DFT results

compound	symmetry	case	theory	result
Si (silicon)	Fd-3m, #227	ordered alloy with Be substituting for 1 of 16 Si atoms, electrically neutral F-43m cell of Si15Be, tensile test along [111], fully relaxed apart from the imposed strain	r2SCAN	E_strain at tensile strain ε = 1% 0.9 meV per atom; E_strain at tensile strain ε = 2.5% 5.1 meV per atom; E_strain at tensile strain ε = 5% 19.2 meV per atom; E_strain at tensile strain ε = 7.5% 43.1 meV per atom; E_strain at tensile strain ε = 10% 77.7 meV per atom; E_strain at tensile strain ε = 12.5% 122.0 meV per atom
AlN (aluminum nitride)	P63mc, #186	hexagonal wurtzite, shear plane (11-22), shear direction [11-2-3], cell otherwise free to deform	r2SCAN	deformation energy (15.8% strain in shear) 94.1 meV per atom; deformation energy (17.5% strain in shear) 109.7 meV per atom
GaAs (gallium arsenide)	F-43m, #216	ordered alloy with Mg substituting for 1 of 8 Ga atoms, neutral Ga7MgAs8 supercell, space group F-43m, (111)[11-2] shear, all other stress components relaxed	r2SCAN	deformation energy (1.4% strain in shear) 0.4 meV per atom; deformation energy (3.5% strain in shear) 2.2 meV per atom; deformation energy (7% strain in shear) 8.6 meV per atom; deformation energy (10.5% strain in shear) 19.3 meV per atom; deformation energy (14% strain in shear) 33.8 meV per atom; deformation energy (17.5% strain in shear) 51.8 meV per atom
TiN (titanium nitride)	Fm-3m, #225	(100) biaxial tension, equal in-plane strains, zero out-of-plane normal stress	r2SCAN	E_strain at 0.8% biaxial strain 2.7 meV per atom; E_strain at 2% biaxial strain 15.6 meV per atom; E_strain at 4% biaxial strain 56.7 meV per atom
CoSi2 (cobalt disilicide)	Fm-3m, #225	CaF2-type, under uniaxial tensile stress along [221]	r2SCAN	E_strain at tensile strain ε = 12.5% 103.1 meV per atom